| crystal | symmetry | system | method | remark | result |
|---|---|---|---|---|---|
| Ru atom inserted into amorphous GeO2 | - | charge: 0, configurational average over supercells | DD-PBE0 on r2SCAN geometries | not checked against measurements; a learned potential made the glass; a lower path may be missing | migration barrier over 10 Å from the lowest-energy site 2.18 eV |
| gaseous SH(OEt) | - | name: ethoxohydridosulfur | binary-encounter-Bethe (BEB) theory on G0W0 levels//ωB97X-D3(BJ) | not checked against measurements | total electron-impact ionization cross section Q_ion(10 eV) 0.0785 Å²; total electron-impact ionization cross section Q_ion(12 eV) 0.500 Å²; total electron-impact ionization cross section Q_ion(15 eV) 1.55 Å²; total electron-impact ionization cross section Q_ion(20 eV) 4.02 Å²; total electron-impact ionization cross section Q_ion(30 eV) 7.74 Å²; total electron-impact ionization cross section Q_ion(50 eV) 10.8 Å² |
| the reactant complex of the gas-phase protolysis Ta(CH3)3Cl2 + CH3C(O)OH → Ta(CH3C(O)O)(CH3)2Cl2 + CH4 | - | singlet | ωB97X-D3(BJ) | - | d(H–C) for the bond formed by the reaction 3.43 angstrom; Mayer bond order for the hydrogen–carbon bond established in the course of the reaction 0.00 |
| silanol-terminated SiO2(101) in the α-cristobalite structure, αOH = 4.9 OH/nm² (single silanols only) | - | reaction O-Ga(NMe2)2* + H → O-Ga(NMe2)(NMeCH2)* + H2 (hydrogen abstraction by a radical; following O-H* + Ga(NMe2)3 → O-Ga(NMe2)2* + HNMe2; the grafted Ga is bonded to one O and one OH of the surface), 1.63 nm² surface cell | r2SCAN+rVV10 | - | zero-point vibrational contribution to the activation energy out of the adsorbed precursor state -0.07 eV; zero-point energy correction to the transition-state energy relative to the separated reactants -0.06 eV; zero-point vibrational energy (ZPVE) correction to the adsorption energy of the reactant before it reacts 0.01 eV; change in the reaction energy on including ZPE, for separated reactants going to separated products -0.08 eV |
| a free-standing (010) film of 12 cation layers cut from β (C2/m) Ga2O3 | - | indexed on a 12.2 × 3.0 × 5.8 Å cell, bare | r2SCAN+rVV10 | this method missed its lab check | Δd_1,2/d_bulk (cation layers counted from the surface, average of both surfaces) 14.4 %; Δd_2,3/d_bulk (cation layers counted from the surface, average of both surfaces) -3.1 %; Δd_3,4/d_bulk (cation layers counted from the surface, average of both surfaces) 1.9 %; Δd_4,5/d_bulk (cation layers counted from the surface, average of both surfaces) -1.1 %; Δd_5,6/d_bulk (cation layers counted from the surface, average of both surfaces) 0.6 %; Δd_6,7/d_bulk (cation layers counted from the surface, average of both surfaces) -0.7 % |
| bare Si(100), with buckled dimers (p(2×2)) | - | band of the bend of CH bonded to two C and Hf (the 2nd highest in wavenumber of 6 such; one mode per cell) at the reacting site after the step HfCp(NMe2)3 → Hf(C5H5)(NMe2)2* + NMe2*, 1.2 nm² cell | rev-vdW-DF2 | not checked against measurements; the product may have lower forms | integrated IR absorption intensity per cell, polarised along the surface normal 0.0 km/mol |
| α-aluminum(III) oxide | R-3c | pair made of Ga substituting for Al and C substituting for Al, charge +2, spin 1/2, about C1 symmetry, nucleus: Al with 6 O at 1.86 to 2.02 Å, 2.02 Å from the atom with the most spin | DFT-HSE06 | the isotropic part lacks core polarization | principal ²⁷Al hyperfine coupling of smallest magnitude -8.46 MHz; aluminum-27 A-tensor principal value ranked second by magnitude -11.1 MHz; principal ²⁷Al hyperfine coupling of largest magnitude -11.3 MHz |
| interstitial H in amorphous In-Sn-Zn oxide (In:Sn:Zn = 3:1:2) | - | charge -1, as a hydroxyl whose O is bonded to Zn at 1.99 Å, Sn at 2.08 Å, with the next O 1.69 Å from H | DFT-r2SCAN | a learned potential made the glass; this method's wavenumbers just missed their lab check | harmonic O-H stretching frequency 2950 cm^-1; O-H bond length 1.004 angstrom; net charge on H by Bader partitioning 0.64 e |
| amorphous Si2N2O with 1.7 NH2, 3.4 OH and 3.4 NH per nm² | - | etch step (*N)(*O)2Si(NH2) + H2O(g) → (*N)(*O)Si(NH2)(OH) + *OH (H2O breaking the Si-O back bond), at the Si that starts bonded to O at 1.63, O at 1.64, N at 1.71 and N at 1.72 Å, whose 1.63 Å bond breaks, 1.18 nm² cell | r2SCAN+rVV10 | one patch of a glass that a learned potential made; one site of one small amorphous model; the surface is metastable, as it has a lower form | barrier ZPE correction (referenced to the adsorbed initial state) -0.08 eV; ZPE correction to the transition-state energy relative to the separated reactants 0.04 eV; zero-point vibrational energy (ZPVE) correction to the pre-reaction adsorption energy 0.12 eV |
| layered hexagonal Zn0.67Mg0.33O with Sc donors on 12.5% of the cation sublattice and compensating metal-site vacancies on 6.25% of it, flat layers imposed | - | 0 GPa, Zn23Mg16Sc6O48 quasirandom supercell, single configuration | r2SCAN+rVV10 | - | mean Bader charge on Zn atoms 1.30 e; mean Bader charge on Mg atoms 1.74 e; mean Bader charge on Sc atoms 2.03 e; mean Bader charge on O atoms -1.46 e |
| hexagonal VN (vanadium(III) nitride) | P-6m2 | Mo_i migration | optB86b-vdW on r2SCAN geometries | not checked against measurements; a lower path may be missing | migration barrier within the (001) plane 2.47 eV; upper bound on the migration barrier for three-dimensional diffusion 3.09 eV; formation energy of the highest transition state for Mo migration, referenced to bulk Mo 12.82 eV; Em for the direct interstitial mechanism, solute never residing on a host site 1.42 eV |
| amorphous indium gallium oxide with an atomic In:Ga ratio of 2:1 | - | In atom (bonded to 6 O at 2.15 to 2.52 Å), melt-quench model no. 3, without defects | LAK on r2SCAN geometries | such values missed their lab check, which had only other elements; a learned potential made the glass; the sign means little, as η is near 1 | ¹¹⁵In quadrupole coupling C_Q (eQV_zz/h) 133 MHz |
| cubic ordered Ga0.875Al0.125As | F-43m | Mn substituting for Ga, ordered alloy, 4a site coordinated by 4 As at an average distance of 2.46 Å, under the growth conditions most favorable for this defect, Δμ_Mn = -1.03 eV and Δμ_Ga = -0.9 eV relative to the elemental phases | r2SCAN with HSE06 band edges | not checked against measurements | formation energy (charge 0, Fermi level at VBM) 1.07 eV; formation energy (charge -1, Fermi level at VBM) 1.36 eV; defect formation energy E^f for a mid-gap Fermi level 0.62 eV |
| OH-terminated m-HfO2(-111) (terminal OH: 2.3 nm⁻², bridging OH: 2.3 nm⁻²) | - | surface O atom (bonded to 3 Hf, and to S of the adsorbate; 1.0 Å below the adsorbate-free surface's top heavy atom) beside intact adsorbed SO2, surface coverage 0.76 nm⁻² | r2SCAN ΔSCF on r2SCAN+rVV10 geometries | its lab check passed, but had no case like this | binding energy Eb of the oxygen 1s level with respect to the vacuum level of the surface without adsorbates (calibrated to one measured line) 537.04 eV; O 1s binding energy shift relative to the substrate peak 1.84 eV; initial-state term of ΔEB(O 1s) relative to the substrate line 1.44 eV; O 1s final-state shift vs. the substrate line 0.40 eV |
| gaseous GaH2(OMe) | - | name: dihydrido(methoxo)gallium | binary-encounter-Bethe (BEB) theory on G0W0 levels//ωB97X-D3(BJ) | not checked against measurements | total electron-impact ionization cross section Q_ion(12 eV) 0.251 Å²; total electron-impact ionization cross section Q_ion(15 eV) 1.10 Å²; total electron-impact ionization cross section Q_ion(20 eV) 2.98 Å²; total electron-impact ionization cross section Q_ion(30 eV) 5.67 Å²; total electron-impact ionization cross section Q_ion(50 eV) 8.06 Å²; total electron-impact ionization cross section Q_ion(70 eV) 8.69 Å² |
| rocksalt magnesium monoxide | - | pair made of Sc substituting for Mg and F substituting for O, charge +1, spin 1/2, about C2v symmetry, nucleus: O with 5 Mg at 2.04 to 2.13 Å and 1 Sc at 2.20 Å, 2.2 Å from the atom with the most spin, mean of 2 alike | DFT-HSE06 | - | smallest-magnitude principal value of the ¹⁷O hyperfine tensor 4.82 MHz; ¹⁷O HFC principal value Aii (second largest in magnitude) 5.39 MHz; ¹⁷O A-tensor eigenvalue of largest magnitude -9.23 MHz; core contribution to the ¹⁷O Fermi contact term 2.44 MHz |
| tetragonal rutile tin(IV) oxide | - | Bi substituting for Sn, μ_tot(q = 0) = 1 μB, μ_tot(q = -1) = 0 μB | DD-r2SCAN | - | ΔQ (0/-1) 1.33 amu^½ Å; maximum displacement of any atom between the q = 0 and q = -1 geometries 0.10 angstrom |
| gas-phase ion-pair formation e⁻ + VHEt3 → VEt3⁺ (rearranged) + H⁻ + e⁻ | - | - | CCSD(T)//ωB97X-D3(BJ) | not checked against measurements; some of this molecule's thresholds have a large triples correction | thermochemical reaction threshold ΔE(0 K) 7.68 eV |
| the gas-phase dissociative ionization e⁻ + HfH(NMe2)2 → Hf(NMe2)2⁺ + H + 2 e⁻ | - | - | CCSD(T)//ωB97X-D3(BJ) | not checked against measurements | thermochemical reaction threshold ΔE(0 K) 8.77 eV |
| trigonal Ta2N (tantalum heminitride) | P-31m | vacancy-assisted In migration, Ta-site substitutional–vacancy pair, vacancy also on the Ta site | PBEsol on r2SCAN geometries | not checked against measurements | solute–vacancy binding energy (positive = attractive) 0.45 eV |
| TiSi2O6 with an amorphous structure | - | one Ar atom, at one cell's bottleneck, in a ring of 2 Ti, 4 Si and 6 O atoms, centred 1.86 Å from the nearest atom of the undisturbed glass, closest contact Ar to O 2.66 Å | r2SCAN+rVV10 | not checked against measurements; a learned potential made the glass | bottleneck energy of the easiest permeation path through the glass, relative to the permeant in vacuum 1.30 eV; Ea for diffusion (highest transition state on the easiest route through the glass vs. the most stable site) 1.57 eV; zero-point energy correction to the permeation barrier 0.03 eV |
| 4H-carborundum | - | pair made of Ti substituting for Si and a Si antisite on the C site, 4H polytype, charge +1, spin 1/2, on the quasi-cubic site of C and the quasi-cubic site of Si, about C3v symmetry, nucleus: Si with 4 C at 1.84 to 1.98 Å and 1 Ti at 2.57 Å, 4.62 Å from the atom with the most spin, mean of 3 alike | DD-PBE0 on HSE06 geometries | - | N↑ − N↓ in the atom's Voronoi cell 0.015 electrons |
| a-InGaZnO (In:Ga:Zn = 3:2:1) | - | In atom (bonded to 5 O; 3.62 Å from the defect) at an O vacancy with one H 2.9 Å away (charge -1; as H on metal; the missing O was bonded to 1 In, 1 Ga and 2 Zn; the metals nearest to the vacant site are Ga at 1.7 Å, In at 1.9 Å, Zn at 2.2 Å, Zn at 2.3 Å and In at 3.6 Å) | LAK on r2SCAN geometries | such values missed their lab check, which had only other elements; a learned potential made the glass; it may ionize in a larger cell; metals trap two of the electrons, and in HSE06 such forms are almost never as stable as charge +1 | ¹¹⁵In quadrupole coupling C_Q (eQV_zz/h) -196 MHz |
| pristine ZrN(100) | - | ordered monolayer of the carboxylic acid C13H26O2 (R-COOH → RCOO* + ½ H2, R = dodecyl), 3.82 molecules per square nanometre, with 2 in the computational cell | rev-vdW-DF2 | this kind of calculation missed its lab check | d_SAM (top uncoated-surface atom to top adsorbate atom, excl. H) 13.3 angstrom |
| beta-Si3N4 | P63/m | P on Si's site next to a vacancy of N, on the N site with 3 Si neighbours at a mean 1.74 Å, net spin 0 μB at charge +2 and 1 μB at charge +1 | HISS | one charge is never the lowest (negative U) | ΔQ (+2/+1) 5.76 amu^½ Å; maximum displacement of any atom between the q = +2 and q = +1 geometries 0.93 angstrom |
| Ru | P63/mmc | F-O complex (off-center substitutional F at the Ru site, interstitial O), 96 atoms in the defect-free supercell | PBEsol on rescaled r2SCAN geometries | not checked against measurements; may include binding to the vacancy beside F; the interaction reaches far, so further shells and periodic images may matter | binding energy Eb in the most energetically favorable arrangement identified (positive values indicate attraction) 2.260 eV |
| SiCl3I* on tetragonal MoSi2(110) (Mo/Si termination) | - | - | detailed balance with unit sticking on optB88-vdW//rev-vdW-DF2 | the same calculation in rev-vdW-DF2 missed its lab check on binding energies | log10(k_des/s⁻¹) at 200 °C -7.4; log10(k_des/s⁻¹) at 300 °C -3.3; log10(k_des/s⁻¹) at 400 °C -0.4 |
| HI adsorbed on Rh(111) precovered with 1.9 (MeCp) per nm² | - | 1.57 nm² cell | rev-vdW-DF2 | this method missed its lab check on clean surfaces; a bond is so stretched that an adsorbate may be little more than its pieces; includes a transfer of charge that depends on the cell, and is probably overstated; an adsorbed state may be short-lived; the clean surface's cell may differ in width | change in adsorption energy relative to the clean surface (positive = weaker binding) 0.03 eV |
| cation-codoped polar orthorhombic ZrO2 containing Sr (6.25% of cation sites) and Mo (6.25% of cation sites) | - | no applied stress, one quasirandom Zr28Sr2Mo2O64 supercell, single-domain homogeneous reversal by way of the T phase (P4_2/nmc) | DFT (LDA) | not checked against measurements; probably an upper bound | polarisation switching barrier 13.9 meV per formula unit |
| zincblende gallium monophosphide | F-43m | pair made of Si substituting for Ga and O substituting for P, charge 0, Cs symmetry, local vibrational mode: the 5th highest of 6, in a phonon gap | DFT-r2SCAN | its lab check passed, but had no case like this | Δω_harm (¹⁶O → ¹⁸O at the defect O) -2.1 cm^-1; ²⁸Si→³⁰Si isotope shift of the harmonic frequency for the defect's Si atom -1.3 cm^-1 |
| cubic BN (boron nitride) | F-43m | Ni substituting for B, μ_tot(q = +1) = 2 μB, μ_tot(q = 0) = 3 μB | DFT-HSE06 | such values missed their lab check | Franck–Condon shift dFC in charge state +1, from the geometry of charge state 0 0.32 eV; mean number of phonons emitted (Huang–Rhys factor) on relaxing in charge state +1 from the charge 0 geometry 3.1; effective vibrational energy ħΩ of the charge +1 state along the +1/0 configuration coordinate 77 meV; Franck–Condon shift dFC in charge state 0, from the geometry of charge state +1 0.37 eV; mean number of phonons emitted (Huang–Rhys factor) on relaxing in charge state 0 from the charge +1 geometry 3.5; effective vibrational energy ħΩ of the charge 0 state along the +1/0 configuration coordinate 85 meV |
| interstitial H near the interface of HfO2 on GaAs(110) | - | 0.2 Å into the GaAs from interface 2, the lower (110) face of GaAs against HfO2, bonded to 1 O at charge +1, bonded to 2 Hf at charge -1 | DFT-HSE06 | one site in one model | net spin magnetic moment in charge state 0 1 μ_B; nearest-neighbour distance of the H atom (H–As), q = 0 1.915 angstrom; IAO partial charge on H (charge state 0) -0.14 e; largest Hirshfeld atomic magnetic moment, on As, in charge state 0 0.26 μ_B |